{"formula": "ZnAlPSe", "sg": "R3m", "xc": "HSE06+D3", "computed band-gap energy [eV]": 2.85}
{"formula": "Zr3TaSi2", "sg": "Fmm2", "xc": "r2SCAN", "computed band-gap energy [eV]": 0.00}
{"formula": "Ag2ZnGeTe2Se2", "sg": "P1", "case": "start: r²SCAN", "xc": "GW (G₀W₀@r²SCAN)", "computed band-gap energy [eV]": 1.08}
{"formula": "ThGeO4", "sg": "I41/amd", "xc": "HSE06", "computed band-gap energy [eV]": 5.84}
{"formula": "La2Co", "sg": "C2/m", "xc": "r²SCAN+rVV10", "computed band-gap energy [eV]": 0.00}
{"formula": "AgB3O5", "sg": "Pna21", "xc": "r²SCANh", "computed band-gap energy [eV]": 3.67}
{"formula": "MgSbF5", "sg": "P21/c", "xc": "HSE06", "computed band-gap energy [eV]": 5.60}
{"formula": "Y8ReSi7O28", "sg": "P1", "xc": "HSE06", "computed band-gap energy [eV]": 2.53}
{"formula": "K4ThO4", "sg": "C2/m", "xc": "r²SCAN+rVV10", "computed band-gap energy [eV]": 1.61}
{"formula": "SrLaMgTaO6", "sg": "P21", "xc": "r2SCAN", "computed band-gap energy [eV]": 4.70}
{"formula": "ilmenite-type MnSnO3", "xc": "HSE06", "computed band-gap energy [eV]": 2.39}
{"formula": "BiTeSe", "sg": "C2/m", "xc": "HSE06", "computed band-gap energy [eV]": 1.08}
{"formula": "Bi3O2S3", "sg": "I4/mmm", "xc": "HSE06", "computed band-gap energy [eV]": 0.87}
{"formula": "Ca3MgTi8F40", "sg": "Cm", "xc": "PBE0", "computed band-gap energy [eV]": 7.28}
{"formula": "Y2InAl2", "sg": "Cmmm", "xc": "r2SCAN", "computed band-gap energy [eV]": 0.00}
{"formula": "Ti2Ge3Si", "sg": "Pmma", "xc": "PBEsol", "computed band-gap energy [eV]": 0.00}
{"formula": "Y2Ge2O7", "sg": "P-1", "xc": "HSE06", "computed band-gap energy [eV]": 5.65}
{"formula": "Zn3Al2S6", "sg": "C2", "xc": "HSE06", "computed band-gap energy [eV]": 3.90}
{"formula": "KCuSe", "sg": "P63/mmc", "xc": "r²SCANh", "computed band-gap energy [eV]": 1.26}
{"formula": "Ti4CrC5", "sg": "R-3m", "xc": "revTPSS", "computed band-gap energy [eV]": 0.00}
{"formula": "Sb3Te2", "sg": "C2/m", "xc": "HSE06", "computed band-gap energy [eV]": 0.00}
{"formula": "Li4GeO4", "sg": "Cmcm", "xc": "HSE06", "computed band-gap energy [eV]": 6.22}
{"formula": "Dy3Ag3Bi4", "sg": "I-43d", "xc": "DD-r²SCANH", "remark": "4f levels left out", "computed band-gap energy [eV]": 0.82}
{"formula": "CdBeS2", "sg": "Pna21", "xc": "evGW0", "computed band-gap energy [eV]": 4.19}